NiPtCoFe [Pmmm] by EAM (force field) → shear modulus (Hill average) 51.72 GPa, Young's modulus (Hill average) 142.0 GPa, Poisson's ratio (Hill average) 0.372, longitudinal speed of sound in a polycrystal 4.416 km/s, transverse speed of sound in a polycrystal 1.991 km/s, elastic Debye temperature 294.2 K
MnNi2Co [P2/m] by SevenNet-l3i5 (machine-learned potential) → shear modulus (Hill average) 87.14 GPa, Young's modulus (Hill average) 219.1 GPa, Poisson's ratio (Hill average) 0.257, longitudinal speed of sound in a polycrystal 5.541 km/s, transverse speed of sound in a polycrystal 3.169 km/s, elastic Debye temperature 470.4 K
Ni8CoPt3 [Pmmm] by PET-OMat-S (machine-learned potential) → shear modulus (Hill average) 92.18 GPa, Young's modulus (Hill average) 239.8 GPa
Heusler TiCo2Sn [Fm-3m] by PET-OMat-S (machine-learned potential) → shear modulus (Hill average) 90.30 GPa, Young's modulus (Hill average) 227.2 GPa, elastic constant C11 260.2 GPa, elastic constant C12 104.3 GPa, elastic constant C44 99.62 GPa, Poisson's ratio (Hill average) 0.258
AlCuSb2P2 [C2] by MACE-MPA-0 (machine-learned potential) → shear modulus (Hill average) 20.60 GPa, Young's modulus (Hill average) 53.07 GPa, Poisson's ratio (Hill average) 0.288, longitudinal speed of sound in a polycrystal 3.698 km/s, transverse speed of sound in a polycrystal 2.018 km/s, elastic Debye temperature 240.4 K
ordered Ge0.75Si0.25 [P-4m2] by PET-OMAD-S (machine-learned potential) → shear modulus (Hill average) 42.98 GPa, Young's modulus (Hill average) 107.0 GPa, elastic constant C11 134.2 GPa, elastic constant C12 27.26 GPa, elastic constant C13 49.25 GPa, elastic constant C33 110.4 GPa
PtPdCl4 [Pc] by GGA-PBEsol → shear modulus (Hill average) 4.49 GPa, Young's modulus (Hill average) 11.53 GPa, Poisson's ratio (Hill average) 0.285, longitudinal speed of sound in a polycrystal 1.714 km/s, transverse speed of sound in a polycrystal 0.940 km/s
Al2InScN4 [P1], P1 ordering, 67% unlike pairs by PET-MAD-S 1.6 (machine-learned potential) → shear modulus (Hill average) 78.77 GPa, Young's modulus (Hill average) 203.7 GPa, highest zone-centre vibration of the computed cell 750.6 cm⁻¹, energy relative to the Pm order -4.793 meV/atom
MoHf2CN2 [Imm2] by PET-OMat-S (machine-learned potential) → shear modulus (Hill average) 138.6 GPa, Young's modulus (Hill average) 352.3 GPa, Poisson's ratio (Hill average) 0.271, longitudinal speed of sound in a polycrystal 6.083 km/s, transverse speed of sound in a polycrystal 3.408 km/s, elastic Debye temperature 501.2 K
SrK2C2O6 [R-3m] by LDA+U → shear modulus (Hill average) 21.73 GPa, Young's modulus (Hill average) 58.08 GPa, elastic constant C11 118.0 GPa, elastic constant C12 47.19 GPa, elastic constant C13 40.36 GPa
ZrCu [Pm-3m] by EAM (force field) → shear modulus (Hill average) 40.52 GPa, Young's modulus (Hill average) 108.2 GPa, elastic constant C11 134.2 GPa, elastic constant C12 97.29 GPa, elastic constant C44 68.10 GPa, Poisson's ratio (Hill average) 0.335 [observed: ZrCu (amorphous): shear modulus = 31.3 GPa, Young's modulus = 85.3 GPa (293 K), Poisson's ratio = 0.39 (ultrasonic velocity)]
V3NbO8 [Cmmm] by PET-OMat-S (machine-learned potential) → shear modulus (Hill average) 97.08 GPa, Young's modulus (Hill average) 253.3 GPa, Poisson's ratio (Hill average) 0.305, longitudinal speed of sound in a polycrystal 8.551 km/s, transverse speed of sound in a polycrystal 4.532 km/s, elastic Debye temperature 679.3 K
PbGe3SeSTe2 [Pm] by PET-OMat-S (machine-learned potential) → shear modulus (Hill average) 14.88 GPa, Young's modulus (Hill average) 38.54 GPa, Poisson's ratio (Hill average) 0.295, longitudinal speed of sound in a polycrystal 2.928 km/s, transverse speed of sound in a polycrystal 1.580 km/s, elastic Debye temperature 173.8 K
ordered Hg0.5Cd0.5S [P6_3mc] by GGA-PBEsol → shear modulus (Hill average) 16.54 GPa, Young's modulus (Hill average) 45.48 GPa, elastic constant C11 85.31 GPa, elastic constant C12 53.30 GPa, elastic constant C13 43.90 GPa, elastic constant C33 94.52 GPa
HfAl2SrO6 [P4/mmm] by MACE-MPA-0 (machine-learned potential) → shear modulus (Hill average) 107.4 GPa, Young's modulus (Hill average) 269.6 GPa, elastic constant C11 298.8 GPa, elastic constant C12 146.0 GPa, elastic constant C13 104.0 GPa, elastic constant C33 350.0 GPa
Mo5NbN6 [C2/m] by PET-OMat-S (machine-learned potential) → shear modulus (Hill average) 205.0 GPa, Young's modulus (Hill average) 510.7 GPa, Poisson's ratio (Hill average) 0.245, longitudinal speed of sound in a polycrystal 8.265 km/s, transverse speed of sound in a polycrystal 4.800 km/s, elastic Debye temperature 730.9 K